Simulation summary

tetragonal ordered Mg0.6Cd0.4O (I4/mmm) (+2.4% biaxial strain in the (100) plane) was studied in LAK, where its theoretical bandgap equals 1.58 eV.
Within PET-MAD-S 1.6 (machine-learned potential), trigonal InCuAg2 (P3m1) (-1.5% biaxial strain in the (0001) plane) is found to have an elastic strain energy of 2.892 meV/atom and a mean in-plane normal stress in the tension-positive convention of -1.800 GPa.
Hf2TiS6 (P-3m1) (+1.6% biaxial strain in the (0001) plane) was studied in HSE06, where its theoretical bandgap equals 1.03 eV.
hexagonal MoWP2Cl2 (P-6m2) was studied in PBEsol, where its DOS near E_F (about ±0.2 eV) equals 0.707 states/eV per atom.